Simulation summary

According to r2SCAN+rVV10, As4 Mg1 Ni5 (Cmc2₁) has a volume of 14.2 Å³/atom.
According to DFT (PBEsol), Fe4ZnSi3 (Im-3m) has an energy of formation of -0.42 eV/atom.
At the HSE06 hybrid DFT level, Mn1 O3 Sr2 (Pnma) shows a calculated band gap of 3.34 eV.
At the HSE06 hybrid DFT level, Be2 H11 Li14 Rh3 (I4mm) shows a calculated band gap of 0.00 eV.
According to DFT (PBEsol), Co3Ni4B3 (P63mc) has a shear modulus of 89 GPa and a Young's modulus of 241 GPa.
At the r2SCAN+U level, Mn1 O5 Zn4 (R3m) shows a largest atomic moment of 3.95 μB, a magnetisation of 0.00 T and a lead of parallel spins over the best other order of -134.5 meV per magnetic atom.
According to r2SCAN meta-GGA, beta-diniobium nitride has a bulk modulus of 271 GPa.
According to r2SCAN+rVV10, CrVTe4 (P2/m) has a volume of 25.5 Å³/atom.
At the HSE06 hybrid DFT level, spinel AgInCr₄S₈ shows a calculated least direct gap of 1.36 eV.
At the r2SCAN meta-GGA level, TiTcO4 (I41md) shows a volume of 10.8 Å³/atom.
At the r2SCAN+rVV10 level, manganese bismuth telluride (R3̄m) shows a bulk modulus of 33 GPa.
At the r2SCAN meta-GGA level, Gd2 Ir1 O5 (Immm) shows an energy of formation of -2.47 eV/atom.
At the r2SCAN meta-GGA level, fcc terbium trihydride (remark: 4f levels left out) shows a calculated band gap of 0.00 eV.
At the r2SCAN meta-GGA level, As4 Ba1 Ge2 Rh2 (Pc) shows an energy of formation of -0.53 eV/atom.
At the HSE06 hybrid DFT level, silver indium sulfide (R3̄m) shows a calculated least direct gap of 0.90 eV. When AgInS2 (chalcopyrite, I-42d) is measured, the band gap is 1.87 eV (direct).
According to r2SCAN+DMFT at 600 K with a fixed double counting, paramagnetic, C6 Ti1 (R3̄m) (double counting: fixed, bands: r2scan, kelvin: 600) has a paramagnet's gap by DMFT of 0.0 eV, a paramagnet's largest lasting local moment along one axis by DMFT of 1.00 μB and a largest instantaneous local moment along one axis by DMFT of 1.73 μB.
According to r2SCAN+rVV10, P3 Ru2 Ti1 (Pnma) (NM calculation) has an energy of formation of -0.83 eV/atom.
At the r2SCAN meta-GGA level, Au1 Ga1 O4 Zr1 (C2/m) shows a volume of 14.3 Å³/atom.
At the r2SCAN meta-GGA level, Ag3VO4 (R3m) shows an electronic permittivity by r2SCAN of 5.45.
According to r2SCAN+U+rVV10, MgCr(CO3)2 (P-1) has an energy of formation of -1.99 eV/atom.
At the r2SCAN meta-GGA level, Ag1 Co2 Zr1 (P4/mmm) shows a volume of 14.4 Å³/atom.
According to r2SCAN meta-GGA, a calcium metaborate(010) slab (P2₁) has a surface energy of 0.94 J/m2.
According to r2SCAN meta-GGA, B1 Ni4 Si1 (P4/nbm) has a bulk modulus of 236 GPa.
According to r2SCAN+rVV10, Hf1 Mg1 Pt2 Sb2 (I4̄2d) has a shear modulus of 58 GPa and a Young's modulus of 151 GPa.